Computed values

AgAlGeSe₄ (I4̄, #82), at 600 K | r²SCAN+rVV10 | cubic forces at classical thermal displacements percent of harmonic: 27 | four phonon percent of heat carrying phonons scattering: 23 | tunnelling percent of conductivity: 11
C₅H₁₁MnNO₆ (Cc, #9) | r²SCAN+U+rVV10 (remark: without LO-TO splitting) | highest zone-center phonon frequency: 3168 cm⁻¹
Y3O3S (R-3), holes | r²SCAN with spin–orbit coupling (remark: The undoped crystal's own electrons and holes change the coefficient by 10 μV/K or more up to 10¹⁸ per cm³ at 600 K and up to 10¹⁹ at 900 K, and the second set's often at heavier doping and lower temperature too. Those values, of which some even have their sign reversed, hang on the gap, and on giving electrons and holes the same relaxation time. r2SCAN usually makes a gap too narrow. HSE06 gives these bands a gap of 1.39 eV) | Seebeck coefficient at 900 K (doping 1e+18 per cm³): -300 μV/K | Seebeck coefficient at 900 K (doping 1e+19 per cm³): 466 μV/K | Seebeck coefficient at 900 K (doping 1e+20 per cm³): 409 μV/K | Seebeck coefficient at 900 K (doping 1e+21 per cm³): 206 μV/K
KSr(BH4)3 (Pna21) | r²SCAN | highest phonon frequency: 2451 cm-1 | highest longitudinal phonon frequency at gamma: 2451 cm-1 | mean phonon frequency: 1023 cm-1 | Debye temperature of the mean phonon frequency: 1963 K | widest phonon gap: 1038 cm-1 | zero point energy: 190.3 meV/atom